gaseous (diethylamino)silane (SiH3(NEt2)), Si atom (bonded to 3 H and N), free gas-phase molecule by r²SCAN on r²SCAN+rVV10 geometries -> Bader charge on Si in the ground state 2.73 e, Bader charge on Si in the core-hole state, including the charge of the hole 2.11 e